HSE06 gives Cd10Hg2SbSe11 [R3] a theoretical largest spacing between adjacent energy levels near the Fermi level of 0.686 eV and a theoretical HOMO-LUMO energy gap ΔE_HL of 0.000 eV. PBEsol gives Ge4Si(101) [I41/amd] (11.8 Å thick hydrogen-passivated film) an IP of 4.3 eV. HSE06 predicts that a (100)-cut slab of Fe2Pd3Ni (~12 Å thick ({112} of the parent tetragonal lattice), outermost Fe replaced by Co) has a magnetic moment of 1.3 μ_B/atom. LAK predicts that CsRb2TaS2Se2 [Fmm2] has an average electron effective mass of 1.10 m0. HSE06 gives BaAuBiSe3(010) [P21/m] (6.4 Å thin film) (remark: doubtful: the cells may differ in a second way, such as a distortion that only some of them made, so their differences needn't come from the stated change) an EA of 3.3 eV. PBEsol gives V substituting for W in WRh3 [P63/mmc] (1 in 6) a substitution energy E_sub of -0.5 eV. PET-OMat-S (machine-learned potential) predicts that CoNiAs(110) [F-43m] (7.6 Å thin film) has a γ_surf of 1.4 J m-2. LDA gives CsTlSe2 [I4/mcm] an atomic volume of 32 Å³/atom.